Formula & Symmetry & System & Theory & Remark & First (lowest) phonon-scattering resonance frequency, from phase shifts, whether sharp or broad [THz] \\
\hline
rhombohedral GaInO$_{4}$Zn & R3m, No. 160 & In-site Co, ordered model, charge +1, 1 unpaired electron & PBEsol (partly with r²SCAN force constants) + T-matrix & not checked against measurements; the defect's scattering is probably a little low; a charged defect's resonance can depend on the cell's size; leaves out scattering by the defect's spin or reorientation; the change in the bonds probably reaches beyond the atoms calculated; the real, disordered material conducts heat much less well; sensitive to a small gap between the defect's levels & 2.5 \\
Si & - & substitutional Sc impurity, charge -1 & r²SCAN + T-matrix & not checked against measurements; its structure depends on the supercell's size & 2.3 \\
OZn & - & O-site S, neutral & HSE06 (partly with r²SCAN force constants) + T-matrix & not checked against measurements & 2.8 \\
beta-N$_{4}$Si$_{3}$ & - & N-site S, 2c (on the threefold axis) N site, charge +1 & PBEsol (partly with r²SCAN force constants) + T-matrix & not checked against measurements; the defect's scattering is probably a little low; a charged defect's resonance can depend on the cell's size; this method makes the pure crystal's conductivity far too high & 4.9 \\
4H-CSi & - & C-site S, 4H polytype, hexagonal (h) C site, charge +2 & PBEsol (partly with r²SCAN force constants) + T-matrix & not checked against measurements; the defect's scattering is probably a little low; a charged defect's resonance can depend on the cell's size & 7.3 \\
rutile O$_{2}$Sn & - & Sn-site Cr, neutral, 2 unpaired electrons & PBEsol (partly with r²SCAN force constants) + T-matrix & not checked against measurements; leaves out scattering by the defect's spin or reorientation; sensitive to a small gap between the defect's levels & 3.9 \\
baddeleyite-type HfO$_{2}$ & - & interstitial Ni, charge +2 & r²SCAN + T-matrix & not checked against measurements; the defect's scattering is probably a little low; a charged defect's resonance can depend on the cell's size; the host's anharmonic force constants fit less well than usual & 4.7 \\
AsGa & - & interstitial P, charge +1 & r²SCAN + T-matrix & not checked against measurements; the defect's scattering is probably a little low; a charged defect's resonance can depend on the cell's size & 1.4 \\
c-BP & - & B-site W, charge +1, 2 unpaired electrons & r²SCAN + T-matrix & not checked against measurements; leaves out scattering by the defect's spin or reorientation & 2.8 \\
bixbyite In$_{2}$O$_{3}$ & - & vacancy on O's site, neutral & HSE06 (partly with r²SCAN force constants) + T-matrix & not checked against measurements; a lower structure may have been missed; this charge state may not be the stable one & 2.0 \\
zinc-blende GeSi & F$\bar{4}$3m, No. 216 & Si-site Nb, ordered model, charge -1, 2 unpaired electrons & HSE06 (partly with r²SCAN force constants) + T-matrix & not checked against measurements; leaves out scattering by the defect's spin or reorientation; from a small supercell, whose images affect the defect strongly; the real, disordered material conducts heat much less well & 2.0 \\